Simulation summary

LDA run on Hg3Cd3S4Te2 in P3m1, trigonal, As_Te center (site 1 of 2), 1 in every 6 substituted (remark: doubtful) finished: net magnetic moment of the simulation cell (spin only) = 0.112 μ_B, maximum site-projected spin moment = 0.035 μ_B
r2SCAN+D3(BJ) run on YLi2CsBr6 in P1, triclinic, Zn_Li center (site 2 of 2), 1 in every 6 substituted finished: net magnetic moment of the simulation cell (spin only) = 1 μ_B, maximum site-projected spin moment = 0.393 μ_B
MS1 run on β-gallium selenide in P63/mmc, hexagonal, Ru_Ga center, 1 in every 16 substituted finished: net magnetic moment of the simulation cell (spin only) = 0.998 μ_B, maximum site-projected spin moment = 0.657 μ_B
PBEsol run on ordered Rb0.5K1.5CuAs in Pm, monoclinic, Zn_Cu center, 1 in every 8 substituted (remark: doubtful) finished: net magnetic moment of the simulation cell (spin only) = 0.249 μ_B, maximum site-projected spin moment = 0.015 μ_B
LDA run on wurtzite indium phosphide, Ir_In center, 1 in every 18 substituted (remark: doubtful) finished: net magnetic moment of the simulation cell (spin only) = 0.474 μ_B, maximum site-projected spin moment = 0.169 μ_B
r2SCAN+rVV10 run on Mg3CdTe4 in P-4m2, Bi substituting for Te (next to 2 Cd and 2 Mg), 1 in 16 (remark: doubtful) finished: net magnetic moment of the simulation cell (spin only) = 0.333 μ_B, maximum site-projected spin moment = 0.110 μ_B
r2SCAN run on Zn2MgS3 in Cm, monoclinic, In_Zn center, 1 in every 10 substituted finished: net magnetic moment of the simulation cell (spin only) = 0.999 μ_B, maximum site-projected spin moment = 0.250 μ_B
PBEsol run on BiTaO4 in P-1, Pt substituting for Bi (site 2 of 2), 1 in 4 finished: net magnetic moment of the simulation cell (spin only) = 1 μ_B, maximum site-projected spin moment = 0.382 μ_B
OFR2 run on Sn12Ti3S15P2Se13 in Cm, monoclinic, dopants on mutually distant sites (remark: doubtful: the moment doesn't fit the electron count, so bands are partly filled on this k-mesh) finished: net magnetic moment of the simulation cell (spin only) = 0.751 μ_B, maximum site-projected spin moment = 0.072 μ_B
r2SCAN run on gold (Au) in Im-3m, cubic, Co_Au center, 1 in every 32 substituted (remark: doubtful) finished: net magnetic moment of the simulation cell (spin only) = 1.942 μ_B
PBEsol+SOC run on ilmenite NiTiO₃, substitutional K impurity at the Ti site, 1 in 8 (remark: not the ground state) finished: net magnetic moment of the simulation cell (spin only) = 12.98 μ_B, maximum site-projected spin moment = 1.492 μ_B, largest single-atom μ_orb (magnitude) = 0.144 μ_B
PBEsol+SOC run on beta2-UNa2F6, neutral U_Na center, 27-atom simulation cell (remark: doubtful: the moment doesn't fit the electron count, so bands are partly filled on this k-mesh) finished: net magnetic moment of the simulation cell (spin only) = 9.458 μ_B, maximum site-projected spin moment = 2.306 μ_B, largest single-atom μ_orb (magnitude) = 3.960 μ_B
r2SCAN run on Cu2Y2Te in P-6m2, hexagonal, Mn_Cu center (site 2 of 2), Mn doping level: 12.5% (remark: doubtful) finished: net magnetic moment of the simulation cell (spin only) = 3.896 μ_B
PBEsol+SOC run on potassium hydrogen sulfide (KHS) in Cmcm, orthorhombic, P_S center, 1 in every 8 substituted finished: net magnetic moment of the simulation cell (spin only) = 1 μ_B, maximum site-projected spin moment = 0.341 μ_B, largest single-atom μ_orb (magnitude) = 0.018 μ_B
PBEsol run on Zn5CdO6 in Pm, monoclinic, Mn_Zn center (site 4 of 5), 1 in every 10 substituted (remark: doubtful: the moment doesn't fit the electron count, so bands are partly filled on this k-mesh) finished: net magnetic moment of the simulation cell (spin only) = 4.889 μ_B, maximum site-projected spin moment = 3.817 μ_B
LDA run on CaAsSe3 in P1, Si substituting for As (site 1 of 2), 1 in 6 finished: net magnetic moment of the simulation cell (spin only) = 1 μ_B, maximum site-projected spin moment = 0.409 μ_B
BEEF-vdW run on PbRb4Br6 in R-3c, rhombohedral, Se_Br center, Se doping level: 8.33% finished: net magnetic moment of the simulation cell (spin only) = 0.999 μ_B, maximum site-projected spin moment = 0.320 μ_B
rMS-RPBEl run on Bi2MnS4 in I41/amd, tetragonal, Ge_Bi center, 1 in every 8 substituted (remark: doubtful) finished: net magnetic moment of the simulation cell (spin only) = 0.040 μ_B, maximum site-projected spin moment = 4.181 μ_B
r2SCAN+D3(BJ)-ATM run on ThRaN2 in P63/mmc, hexagonal, neutral V_Ra center, 32-atom simulation cell (remark: doubtful: the moment doesn't fit the electron count, so bands are partly filled on this k-mesh) finished: net magnetic moment of the simulation cell (spin only) = 1.899 μ_B, maximum site-projected spin moment = 0.158 μ_B
r2SCAN run on 1T-HfS2 in P-3m1, Au substituting for Hf, 1 in 9 finished: net magnetic moment of the simulation cell (spin only) = 1 μ_B, maximum site-projected spin moment = 0.228 μ_B
N12 run on Al2GaAsSb2 in P3m1, trigonal, S_As center (next to 4 Al), 1 in every 8 substituted (remark: doubtful) finished: net magnetic moment of the simulation cell (spin only) = 0.329 μ_B, maximum site-projected spin moment = 0.011 μ_B
PBEsol+D3(BJ) run on InCs2Cl5 in P4/mmm, tetragonal, Se_Cl center (6-fold site), 1 in every 20 substituted finished: net magnetic moment of the simulation cell (spin only) = 1 μ_B, maximum site-projected spin moment = 0.788 μ_B
PBEsol run on TaBi2NaO6 in R3, rhombohedral, neutral V_Ta center, 40-atom simulation cell (remark: doubtful) finished: net magnetic moment of the simulation cell (spin only) = 0.378 μ_B, maximum site-projected spin moment = 0.020 μ_B
r2SCAN+rVV10 run on RbCrC2O6 in R-3, Ge substituting for C, 1 in 8 finished: net magnetic moment of the simulation cell (spin only) = 12 μ_B, maximum site-projected spin moment = 2.613 μ_B